First-principles data

clean m-ZrO2(-111), surface Zr atom (bonded to 6 O, and to C of the adsorbate; 1.1 Å below the adsorbate-free surface's top heavy atom) beside intact adsorbed CO, coverage 0.75 per nm²; HSE06 ΔSCF on r²SCAN+rVV10 geometries (remark: its lab check passed, but had no case like this; its calibration, in a metal, may not carry over; less sure for a transition metal in a compound); core-level Zr 3d5/2 binding energy (from the vacuum level of the adsorbate-free surface, calibrated to one measured line): 186.97 eV